{"compound": "AgBa2Ga4Ge3", "space_group": "C222", "system": "Li replacing Ga (site 1 of 3), 1 out of 12", "method": "r2SCAN meta-GGA", "DOS within ~0.4 eV of E_F [states/eV per atom]": 0.298}
{"compound": "ThCr2Si2-type LaCo2Si2", "space_group": "I4/mmm", "system": "Pt substituting for Co, 1 in 10", "method": "MACE-MPA-0 (machine-learned potential)", "energy of substitution [eV]": -0.8}
{"compound": "BaSrO2", "space_group": "P-6m2", "system": "(11-20) surface, 5.5 Å film", "method": "HSE06 hybrid DFT", "calculated band-gap energy [eV]": 1.7}
{"compound": "AgNiSe3", "space_group": "C2/m", "method": "BEEF-vdW", "DOS within ~0.2 eV of E_F [states/eV per atom]": 0.409}
{"compound": "SrCaNb2O6", "space_group": "I-42m", "system": "Bi substituting for Ca, 1 in 4", "method": "DFT (PBEsol)", "energy of substitution [eV]": 5.6}
{"compound": "Se3Ti2", "space_group": "P2_1/m", "system": "neutral native Ti interstitial, 30-atom host supercell, Se-rich regime", "method": "DFT-LDA", "remark": "doubtful: it includes the strain energy of another functional's geometry", "formation energy E_f [eV]": 1.6}
{"compound": "Mg2NiPt9", "space_group": "P4/mmm", "system": "Zn replacing Mg, 1 out of 8", "method": "DFT (PBEsol)", "remark": "doubtful", "total spin moment m_s of the cell [Bohr magnetons]": 0.016}
{"compound": "Au3Ba4Zn", "space_group": "Pmm2", "method": "HSE06 hybrid DFT", "DOS within ~0.4 eV of E_F [states/eV per atom]": 0.641}
{"compound": "fcc ruthenium (110)", "system": "12.0 Å thick layer", "lab value": "Ru (hexagonal close packed, P63/mmc): work function = 4.71 eV", "method": "DFT (PBEsol)", "vacuum work function [eV]": 4.5}
{"compound": "GeTe2Y3 (100)", "space_group": "Immm", "system": "4.2 Å thick layer", "method": "DFT-LDA", "vacuum work function [eV]": 3.6}
{"compound": "K2Se4TlV (001)", "space_group": "I-42m", "system": "19.1 Å thick layer", "method": "r2SCAN meta-GGA", "surface formation energy [J m⁻²]": 0.2}
{"compound": "Cl4MgTl2 (010)", "space_group": "C2/m", "system": "9.5 Å thick layer", "method": "PET-MAD-S 1.6 (machine-learned potential)", "surface formation energy [J m⁻²]": 0.2}
{"compound": "Au12In3Sb", "space_group": "Fmm2", "method": "HSE03", "remark": "doubtful: it includes the strain energy of another functional's geometry", "energy relative to the composition-weighted average of Au3In and Au3Sb in their Pmmn forms [meV/atom]": -6.933}
{"compound": "AgLaY4", "space_group": "P4/mmm", "method": "MACE-MPA-0 (machine-learned potential)", "stiffness matrix element C44 [GPa]": 28.10, "polycrystalline Poisson's ratio ν (Hill average)": 0.283, "polycrystalline longitudinal sound velocity [km/s]": 3.533, "polycrystalline transverse sound velocity [km/s]": 1.942, "Debye temperature from elastic constants [K]": 205.8}
{"compound": "Co7Ir", "space_group": "Fm-3m", "system": "Cu replacing Co (next to 12 Co), 1 out of 28", "method": "DFT (PBEsol)", "energy of substitution [eV]": 0.2}
{"compound": "ordered In0.75Ga0.25N", "space_group": "I-42m", "system": "neutral interstitial H atom, relative to the pure elements, supercell of 32 atoms", "method": "r2SCAN+D3(BJ)", "formation energy E_f [eV]": 1.1}
{"compound": "Ag2GeS2Te", "space_group": "Imm2", "system": "Cd substituting for Ag, 10% Cd", "method": "r2SCAN meta-GGA", "calculated largest E_g near the Fermi energy [eV]": 0.276, "calculated energy separation between the highest filled and lowest empty states [eV]": 0.000}
{"compound": "N5Nb4V", "space_group": "P-6m2", "method": "vdW-DF2", "DOS within ~0.4 eV of E_F [states/eV per atom]": 0.179}
{"compound": "Pt3S8Ti", "space_group": "P-3m1", "system": "neutral vacancy on the Ti sublattice, relative to the pure elements, supercell of 48 atoms", "method": "MS0", "remark": "doubtful: it includes the strain energy of another functional's geometry", "formation energy E_f [eV]": 8.1}
{"compound": "B6ScV2", "space_group": "P6/mmm", "method": "SevenNet-l3i5 (machine-learned potential)", "Voigt–Reuss–Hill shear modulus [GPa]": 157.7, "polycrystalline Young's modulus (Hill) [GPa]": 392.6, "stiffness matrix element C11 [GPa]": 531.2, "stiffness matrix element C12 [GPa]": 173.2, "stiffness matrix element C13 [GPa]": 135.2, "stiffness matrix element C33 [GPa]": 389.9}
{"compound": "BaCaGe (100)", "space_group": "Pnma", "system": "4.2 Å thick layer", "method": "HSE06 hybrid DFT", "calculated smallest valence-to-conduction band gap at the same k-point [eV]": 0.599}
{"compound": "Cr3Hf2Ir", "space_group": "P6_3/mmc", "method": "HSE06 hybrid DFT", "ΔH_f [eV/atom]": 0.2}
{"compound": "Rb3S2Se2Ta", "space_group": "Fmm2", "method": "DFT (PBEsol)", "incompressibility [GPa]": 17}
{"compound": "CuIrMo6", "space_group": "Pm-3", "system": "Ag replacing Cu, 1 out of 4", "method": "DFT (PBEsol)", "energy of substitution [eV]": 0.9}
{"compound": "C2Hf8N3", "space_group": "C2/m", "method": "PET-OMat-S (machine-learned potential)", "ΔH_f [eV/atom]": -1.1}
{"compound": "TaCo2In", "space_group": "Fm-3m", "method": "mBEEF", "DOS within ~0.2 eV of E_F [states/eV per atom]": 0.245, "mean Fermi velocity ⟨v_F⟩ [10⁵ m/s]": 4.446, "spin polarization near the Fermi level [%]": 64.01, "max. atomic spin moment m_s [Bohr magnetons]": 1.200}
{"compound": "NaCd2InS4", "space_group": "Cm", "method": "MS0", "volume per atom [A^3/atom]": 26}
{"compound": "CoSe", "space_group": "R3m", "system": "P substituting for Se, 1 in 15", "method": "SOGGA", "DOS within ~0.4 eV of E_F [states/eV per atom]": 0.871}
{"compound": "Sn2V (0001)", "space_group": "P6_222", "system": "12.1 Å thick layer", "method": "DFT (PBEsol)", "remark": "doubtful", "surface formation energy [J m⁻²]": 1.0}
{"compound": "HfS2Se2Ta", "space_group": "Cm", "method": "r2SCAN+D3(BJ)", "ΔH_f [eV/atom]": -1.4}
{"compound": "FeIr2Rh (110)", "space_group": "Pmm2", "system": "6.5 Å thick layer", "method": "optB88-vdW", "remark": "not the ground state", "calculated band-gap energy [eV]": 0.0}
{"compound": "IrSbAs", "space_group": "P21/c", "system": "(001) surface, 8.8 Å film", "method": "HSEsol", "vacuum work function [eV]": 4.9}